First-principles data

triclinic C28H34Cl4Cu2N4O2 [P1, triclinic] by r²SCAN+rVV10 -> 2p-projected electron count per C site in the occupied bands 2.8, occupied C 2p band centre relative to the VBM -5.18 eV, 2p-projected electron count per O site in the occupied bands 5.0, occupied O 2p band centre relative to the VBM -4.50 eV, 3p-projected electron count per Cl site in the occupied bands 5.6, occupied Cl 3p band centre relative to the VBM -1.72 eV
rhombohedral CaCl3F12 [R3c, rhombohedral] by r2SCAN -> 3p-projected electron count per Cl site in the occupied bands 3.2, occupied Cl 3p band centre relative to EF -5.19 eV, 2p-projected electron count per F site in the occupied bands 5.4, occupied F 2p band centre relative to EF -2.76 eV
SrAuZn2Sn [I4mm] by r2SCAN -> 5d-projected electron count per Au site in the occupied bands 9.8, occupied Au 5d band centre relative to EF -4.82 eV, 3d-projected electron count per Zn site in the occupied bands 10, occupied Zn 3d band centre relative to EF -7.43 eV, 5s-projected electron count per Sn site in the occupied bands 1.7, occupied Sn 5s band centre relative to EF -7.45 eV
orthorhombic C2H3ClOS [Pnma, orthorhombic] by r²SCAN+rVV10 -> 2p-projected electron count per C site in the occupied bands 2.6, occupied C 2p band centre relative to the VBM -4.84 eV, 1s-projected electron count per H site in the occupied bands 0.7, occupied H 1s band centre relative to the VBM -5.55 eV, 2p-projected electron count per O site in the occupied bands 4.5, occupied O 2p band centre relative to the VBM -3.86 eV
trigonal CdZrI6 [P-31m, trigonal] by r²SCAN+rVV10 -> 4d-projected electron count per Cd site in the occupied bands 10, occupied Cd 4d band centre relative to the VBM -8.09 eV, 4d-projected electron count per Zr site in the occupied bands 2.7, 5p-projected electron count per I site in the occupied bands 5.3, occupied I 5p band centre relative to the VBM -1.66 eV
monoclinic YCl3·6H2O [P2/c, monoclinic] by r²SCAN+rVV10 -> 3p-projected electron count per Cl site in the occupied bands 5.6, occupied Cl 3p band centre relative to the VBM -0.55 eV
monoclinic Eu2BN2I [P21/m, monoclinic] by r2SCAN -> 5d-projected electron count per Eu site in the occupied bands 1.0, occupied Eu 5d band centre relative to the VBM -4.92 eV, 4f-projected electron count per Eu site in the occupied bands 6.9, occupied Eu 4f band centre relative to the VBM -0.23 eV, 2p-projected electron count per B site in the occupied bands 1.4, occupied B 2p band centre relative to the VBM -5.48 eV
rhombohedral BaPdF6 [R-3, rhombohedral] by r2SCAN -> 5p-projected electron count per Ba site in the occupied bands 6.0, occupied Ba 5p band centre relative to the VBM -9.62 eV, 4d-projected electron count per Pd site in the occupied bands 7.5, occupied Pd 4d band centre relative to the VBM -3.27 eV, 2p-projected electron count per F site in the occupied bands 5.6, occupied F 2p band centre relative to the VBM -2.52 eV
ZnZrNb2O8 [P2] by r2SCAN -> 3d-projected electron count per Zn site in the occupied bands 9.9, occupied Zn 3d band centre relative to the VBM -3.99 eV, 4d-projected electron count per Zr site in the occupied bands 1.7, occupied Zr 4d band centre relative to the VBM -3.44 eV, 4d-projected electron count per Nb site in the occupied bands 2.5, occupied Nb 4d band centre relative to the VBM -3.60 eV
triclinic AuTeI3 [P1, triclinic] by r²SCAN+rVV10 -> 5p-projected electron count per I site in the occupied bands 5.2, occupied I 5p band centre relative to the VBM -2.25 eV
ScPtBi [F-43m] by r2SCAN -> 6p-projected electron count per Bi site in the occupied bands 3.7, occupied Bi 6p band centre relative to EF -3.69 eV
Fr4CuSi2O7 [P-1] by r2SCAN -> 3d-projected electron count per Cu site in the occupied bands 9.3, occupied Cu 3d band centre relative to the VBM -2.47 eV, 3p-projected electron count per Si site in the occupied bands 0.9, occupied Si 3p band centre relative to the VBM -4.75 eV, 2p-projected electron count per O site in the occupied bands 5.2, occupied O 2p band centre relative to the VBM -3.02 eV
hexagonal KCuTe [P63/mmc, hexagonal] by r²SCAN+rVV10 -> 3p-projected electron count per K site in the occupied bands 6.0, occupied K 3p band centre relative to the VBM -14.78 eV, 3d-projected electron count per Cu site in the occupied bands 9.9, occupied Cu 3d band centre relative to the VBM -2.52 eV, 5s-projected electron count per Te site in the occupied bands 1.8, occupied Te 5s band centre relative to the VBM -11.58 eV
trigonal InGaAl2Br8 [P-3m1, trigonal] by r²SCAN+rVV10 -> 3p-projected electron count per Al site in the occupied bands 1.5, 4p-projected electron count per Br site in the occupied bands 5.4, occupied Br 4p band centre relative to the VBM -1.94 eV
orthorhombic CaLa3In2 [Pmma, orthorhombic] by r2SCAN -> 5p-projected electron count per In site in the occupied bands 2.4, occupied In 5p band centre relative to EF -1.12 eV
C2H5ClN4 [P21/c] by r²SCAN+rVV10 -> 2p-projected electron count per C site in the occupied bands 2.5, occupied C 2p band centre relative to the VBM -5.76 eV, 1s-projected electron count per H site in the occupied bands 0.6, occupied H 1s band centre relative to the VBM -7.10 eV, 2p-projected electron count per N site in the occupied bands 3.5, occupied N 2p band centre relative to the VBM -5.31 eV
rhombohedral BaPo(BO3)2 [R-3, rhombohedral] by r2SCAN -> 2p-projected electron count per O site in the occupied bands 5.0, occupied O 2p band centre relative to the VBM -3.03 eV
Ta2Zn3Ge [P63/mmc] by r2SCAN -> 5d-projected electron count per Ta site in the occupied bands 4.5, occupied Ta 5d band centre relative to EF -2.08 eV, 3d-projected electron count per Zn site in the occupied bands 9.9, occupied Zn 3d band centre relative to EF -7.92 eV, 4s-projected electron count per Ge site in the occupied bands 1.4, occupied Ge 4s band centre relative to EF -10.05 eV
trigonal Rb3KCd2H8 [P-3m1, trigonal] by r2SCAN -> 1s-projected electron count per H site in the occupied bands 1.6, occupied H 1s band centre relative to the VBM -1.12 eV
CsH5I2O6F4 [P21/c] by r2SCAN -> 2p-projected electron count per O site in the occupied bands 4.9, occupied O 2p band centre relative to the VBM -2.67 eV, 2p-projected electron count per F site in the occupied bands 5.6, occupied F 2p band centre relative to the VBM -3.02 eV
tetragonal VSiTe [P4/nmm, tetragonal] by r²SCAN+rVV10 -> 3d-projected electron count per V site in the occupied bands 4.1, occupied V 3d band centre relative to EF -1.85 eV, 3p-projected electron count per Si site in the occupied bands 2.9, 5s-projected electron count per Te site in the occupied bands 1.8, occupied Te 5s band centre relative to EF -11.50 eV, 5p-projected electron count per Te site in the occupied bands 4.3
Tb2Fe17N3 [R-3m] by r2SCAN -> 5d-projected electron count per Tb site in the occupied bands 2.2, occupied Tb 5d band centre relative to EF -2.71 eV, 3d-projected electron count per Fe site in the occupied bands 6.7, occupied Fe 3d band centre relative to EF -2.69 eV, 2p-projected electron count per N site in the occupied bands 4.3, occupied N 2p band centre relative to EF -5.54 eV
rhombohedral BaCaSe2 [R3m, rhombohedral] by r²SCAN+rVV10 -> 5p-projected electron count per Ba site in the occupied bands 6.0, occupied Ba 5p band centre relative to the VBM -12.43 eV, 4p-projected electron count per Se site in the occupied bands 5.4, occupied Se 4p band centre relative to the VBM -1.30 eV
La2Pt4CuAs3 [P-4m2] by r2SCAN -> 3d-projected electron count per Cu site in the occupied bands 9.7, occupied Cu 3d band centre relative to EF -2.75 eV, 4s-projected electron count per As site in the occupied bands 1.6, occupied As 4s band centre relative to EF -12.10 eV, 4p-projected electron count per As site in the occupied bands 3.5, occupied As 4p band centre relative to EF -4.57 eV